First-principles data

| Formula | Space group | Theory | Remark | Total (electronic + ionic) dielectric constant |
|---|---|---|---|---|
| PrAs2 (praseodymium diarsenide) | P21/c, No. 14 | DFT-r2SCAN | - | 23.5 |
| Sr2MoO4 | Pbca | r2SCAN+U and HSE06 | has imaginary modes | 19.9 |
| Ca3Si2As4 | P21/c, No. 14 | DFT-r2SCAN | - | 15.1 |
| CsAlF4 (caesium tetrafluoroaluminate) | P-62m, No. 189 | DFT-r2SCAN | - | 6.1 |